compound  system  method  remark  ¹⁷O A_iso [MHz]  electron–nuclear dipolar coupling constant T for ¹⁷O (A∥ = A_iso + 2T) [MHz]  eQV_zz/h at the ¹⁷O nucleus [MHz]  net spin within the atom's Voronoi cell [electrons]
ferroelectric orthorhombic hafnia  complex formed by a magnesium dopant on a hafnium site and hydrogen in an interstitial position (Mg_Hf–H_i), charge 0, spin 1/2, about C1 symmetry, nucleus: O with 2 Hf at 2.00 to 2.09 Å and 1 Mg at 2.13 Å, 2.64 Å from the atom with the most spin  DD-PBE0 on HSE06 geometries  this charge is never the stable one; the electron may be partly the host's own  -8.38  -8.86  -1.03  0.050